First-principles data

[RPBE on rev-vdW-DF2 geometries] single Sc atom on freestanding 1H-NbS2 monolayer with an S divacancy formed by removing the top and bottom S atoms of one column (remark: not checked against measurements; a trap on the path costs more to leave): through-plane migration barrier across the sheet from the landing site = 1.84 eV